First-principles data

| crystal | case | theory | remark | binding energy of H relative to a free H atom (positive if bound), charge state +5 before and after binding [eV] | binding energy of H relative to a free H atom (positive if bound), charge state +1 before and after binding [eV] | dissociation energy for release of a free H atom, EF = E_VBM of a-In2O3 [eV] | energy released on binding a free H atom, with the Fermi level at mid-gap of amorphous In2O3 [eV] | Eb(H) at EF = EC of a-In2O3 (vs. free H atom, Eb > 0 means bound) [eV] |
|---|---|---|---|---|---|---|---|---|
| N substituting for O, with H added, near the a-HfO2/a-In2O3 interface | within non-crystalline In2O3, 2.3 Å from interface no. 1 | HSE | one site in one model; includes a wider rearrangement of the stack; the passivant doesn't stay bonded at the defect; its depth differs with its charge; not checked against measurements | 3.31 | 3.83 | 5.75 | 4.73 | 4.29 |